DFT results

compound & case & functional & remark & result \\
\hline
gas-phase insertion pathway from SiHCl$_{3}$ + SiF$_{2}$ to SiHCl$_{2}$SiClF$_{2}$ & - & CCSD(T)//ωB97X-D3(BJ) & - & H(products) − H(reactants) at 298 K -124.3 kJ/mol \\
gas-phase reaction CFCOH → CFCO + H & - & CCSD(T)//PBE0-D3(BJ) & - & 298 K enthalpy of reaction 275.4 kJ/mol \\
the gas-phase insertion AlCl3 + SiH2 → Al(SiH2Cl)Cl2 & - & ωB97M-V//ωB97X-D3(BJ) & - & H(products) − H(reactants) at 298 K -160.0 kJ/mol; ΔG$_{rxn}$ (100 °C, 1 bar) -108.4 kJ/mol; ΔG$_{rxn}$ (200 °C, 1 bar) -93.8 kJ/mol; ΔG$_{rxn}$ (300 °C, 1 bar) -79.2 kJ/mol; ΔG$_{rxn}$ (400 °C, 1 bar) -64.6 kJ/mol \\
gas-phase protolysis Mo(CH2CHCH2)Cp(CO)2 + HI → MoCpI(CO)2 + CH3CHCH2 & - & PW6B95-D3(BJ)//ωB97X-D3(BJ) & the same calculation in ωB97M-V missed its lab check on transition metals' reaction enthalpies & H(products) − H(reactants) at 298 K -6.5 kJ/mol \\
gas-phase reaction As(OiPr)3 → As(OH)(OiPr)2 + propene & - & r²SCAN-D4//PBE0-D3(BJ) & not checked against measurements & molar enthalpy of reaction, Δ_rH_m, at 298 K 64.4 kJ/mol \\
gas-phase reaction Al(acac)I2 → Al(CH3)I2 + CH3C(O)CHCO & acac: acetylacetonate & PBE0-D3(BJ) & not checked against measurements & 298 K enthalpy of reaction 355.3 kJ/mol; ΔrS at 298 K, 1 bar 226 J/(mol K) \\
gas-phase abstraction Mo(N(CH3)2)4 + H → Mo(CH3NCH2)(N(CH3)2)3 + H2 & - & ωB97M-V//ωB97X-D3(BJ) & this method missed its lab check on transition metals' reaction enthalpies & H(products) − H(reactants) at 298 K -130.8 kJ/mol; ΔG$_{rxn}$ (100 °C, 1 bar) -140.1 kJ/mol; ΔG$_{rxn}$ (200 °C, 1 bar) -143.2 kJ/mol; ΔG$_{rxn}$ (300 °C, 1 bar) -146.4 kJ/mol; ΔG$_{rxn}$ (400 °C, 1 bar) -149.8 kJ/mol \\
gas-phase reaction TaCl5 → TaCl4 + Cl & - & RPBE//PBE0-D3(BJ) & - & 298 K enthalpy of reaction 333.7 kJ/mol \\
gas-phase reaction ZrCp(OiPr)3 → ZrCp(OH)(OiPr)2 + propene & - & ωB97M-V//PBE0-D3(BJ) & not checked against measurements & molar enthalpy of reaction, Δ_rH_m, at 298 K 71.0 kJ/mol; ΔG (298 K, 1 bar) 15 kJ/mol; ΔG (500 K, 1 bar) -26 kJ/mol; ΔG (700 K, 1 bar) -68 kJ/mol \\
gas-phase reaction AlMe2(NMe2) → AlHMe2 + MeN=CH2 & - & CCSD(T)//PBE0-D3(BJ) & not checked against measurements & molar enthalpy of reaction, Δ_rH_m, at 298 K 186.7 kJ/mol \\
exchange reaction MoOCl$_{4}$(g) + SiH(CH$_{3}$)$_{3}$(g) → MoH(O)Cl$_{3}$(g) + SiCl(CH$_{3}$)$_{3}$(g) & - & ωB97M-V//ωB97X-D3(BJ) & not checked against measurements & H(products) − H(reactants) at 298 K -75.8 kJ/mol; ΔG$_{rxn}$ (100 °C, 1 bar) -82.1 kJ/mol; ΔG$_{rxn}$ (200 °C, 1 bar) -83.9 kJ/mol; ΔG$_{rxn}$ (300 °C, 1 bar) -85.8 kJ/mol; ΔG$_{rxn}$ (400 °C, 1 bar) -87.7 kJ/mol \\
gas-phase reaction Hdmap → CH3CHCHN(CH3)CH3 + H2O & Hdmap: 1-dimethylamino-2-propanol & ωB97M-V//PBE0-D3(BJ) & not checked against measurements & 298 K enthalpy of reaction 41.7 kJ/mol \\
homogeneous gas-phase protolytic reaction between SiH$_{3}$CH$_{3}$ and HCl producing SiH$_{3}$Cl and CH$_{4}$ & - & PBE0-D3(BJ)//ωB97X-D3(BJ) & - & H(products) − H(reactants) at 298 K -90.0 kJ/mol \\
the gas-phase reaction HfCl3(OiPr) → HfHCl3 + Me2CO & - & CCSD(T)//PBE0-D3(BJ) & not checked against measurements & molar enthalpy of reaction, Δ_rH_m, at 298 K 268.7 kJ/mol \\
the gas-phase protolysis SiHCl3 + CH3OH → SiHCl2OCH3 + HCl & - & PW6B95-D3(BJ)//ωB97X-D3(BJ) & - & H(products) − H(reactants) at 298 K -24.7 kJ/mol \\
gas-phase reaction GeMe3(NEtMe) → GeMe3(NHMe) + C2H4 & - & ωB97M-V//PBE0-D3(BJ) & not checked against measurements & molar enthalpy of reaction, Δ_rH_m, at 298 K 77.6 kJ/mol; ΔG (298 K, 1 bar) 26 kJ/mol; ΔG (500 K, 1 bar) -9 kJ/mol; ΔG (700 K, 1 bar) -44 kJ/mol \\
gas-phase reaction NiHCl → Ni + HCl & - & ωB97M(2)//PBE0-D3(BJ) & not checked against measurements; a ground state's spin is unsure; the program warned about an electronic state & molar enthalpy of reaction, Δ_rH_m, at 298 K 182.1 kJ/mol \\
the gas-phase reaction LiEt → LiH + C2H4 & - & PBE0-D3(BJ) & not checked against measurements & molar enthalpy of reaction, Δ_rH_m, at 298 K 95.5 kJ/mol; molar reaction entropy Δ_rS_m at 298 K and 1 bar 117 J/(mol K) \\
the gas-phase abstraction MoH2Cp2 + O → MoHCp2 + OH & - & PBE0-D3(BJ)//ωB97X-D3(BJ) & the same calculation in ωB97M-V missed its lab check on transition metals' reaction enthalpies & H(products) − H(reactants) at 298 K -151.4 kJ/mol \\
exchange reaction TiBr$_{4}$(g) + SiCl$_{4}$(g) → TiBr$_{3}$Cl(g) + SiBrCl$_{3}$(g) & - & ωB97M-V//ωB97X-D3(BJ) & not checked against measurements & H(products) − H(reactants) at 298 K 6.5 kJ/mol; ΔG$_{rxn}$ (100 °C, 1 bar) -3.5 kJ/mol; ΔG$_{rxn}$ (200 °C, 1 bar) -6.3 kJ/mol; ΔG$_{rxn}$ (300 °C, 1 bar) -9.2 kJ/mol; ΔG$_{rxn}$ (400 °C, 1 bar) -12.1 kJ/mol \\
the gas-phase reaction cyclo[C(CH3)CH2CH2CHCHCH] → cyclo[C(CH3)CHCH2CHCHCH] + H & - & optB88-vdW//PBE0-D3(BJ) & not checked against measurements & 298 K enthalpy of reaction 304.9 kJ/mol \\
the gas-phase reaction chd → cyclo[CH2CHCHCHCHCH] + H & chd: 1,3-cyclohexadiene & optB88-vdW//PBE0-D3(BJ) & - & 298 K enthalpy of reaction 298.7 kJ/mol \\
the gas-phase reaction BiH2Ph → BiH + C6H6 & - & ωB97M-V//PBE0-D3(BJ) & not checked against measurements; spin-orbit coupling is treated only roughly & molar enthalpy of reaction, Δ_rH_m, at 298 K -28.2 kJ/mol; ΔG (298 K, 1 bar) -60 kJ/mol; ΔG (500 K, 1 bar) -82 kJ/mol; ΔG (700 K, 1 bar) -103 kJ/mol \\
gas-phase reaction La(NEtMe)3 → La(NHMe)(NEtMe)2 + C2H4 & - & PBE0-D3(BJ) & not checked against measurements & molar enthalpy of reaction, Δ_rH_m, at 298 K 96.6 kJ/mol; molar reaction entropy Δ_rS_m at 298 K and 1 bar 170 J/(mol K) \\
homogeneous gas-phase protolytic reaction between TaI$_{5}$ and HCOOH producing Ta(HCOO)I$_{4}$ and HI & - & CCSD(T)//ωB97X-D3(BJ) & the same calculation in ωB97M-V missed its lab check on transition metals' reaction enthalpies & H(products) − H(reactants) at 298 K -28.6 kJ/mol \\
homogeneous gas-phase protolytic reaction between SiF$_{4}$ and HCl producing SiClF$_{3}$ and HF & - & PW6B95-D3(BJ)//ωB97X-D3(BJ) & - & H(products) − H(reactants) at 298 K 55.0 kJ/mol \\
the gas-phase reaction GeMe3(OEt) → GeHMe3 + MeCHO & - & PBE0-D3(BJ) & not checked against measurements & molar enthalpy of reaction, Δ_rH_m, at 298 K 107.4 kJ/mol; molar reaction entropy Δ_rS_m at 298 K and 1 bar 161 J/(mol K) \\
gas-phase reaction CH2CNH → CH2CN + H & - & ωB97M(2)//PBE0-D3(BJ) & - & 298 K enthalpy of reaction 292.4 kJ/mol \\
gas-phase reaction Li(OiPr) → LiH + Me2CO & - & ωB97M-V//PBE0-D3(BJ) & not checked against measurements & molar enthalpy of reaction, Δ_rH_m, at 298 K 187.4 kJ/mol; ΔG (298 K, 1 bar) 144 kJ/mol; ΔG (500 K, 1 bar) 115 kJ/mol; ΔG (700 K, 1 bar) 86 kJ/mol \\
the gas-phase reaction MoOCl4 + SiF(OH)(OSiH3)2 → MoO(OSiF(OSiH3)2)Cl3 + HCl & second reactant: a molecular model of a silanol beside a fluoride; surface modeled: silica & PW6B95-D3(BJ)//ωB97X-D3(BJ) & not checked against measurements & H(products) − H(reactants) at 298 K -23.9 kJ/mol \\
the gas-phase reaction Al(Me-amd)(CH3)2 → Al(CH3NC(CH3)NCH2)(CH3)2 + H & Me-amd: N,N'-dimethylacetamidinate & optB88-vdW//PBE0-D3(BJ) & not checked against measurements & 298 K enthalpy of reaction 346.9 kJ/mol \\
gas-phase ligand exchange Ru(C2H5)Cp(CO)2 + SiH3N(CH3)2 → Ru(N(CH3)2)Cp(CO)2 + SiH3CH2CH3 & - & r²SCAN-D4//ωB97X-D3(BJ) & not checked against measurements & H(products) − H(reactants) at 298 K 60.7 kJ/mol \\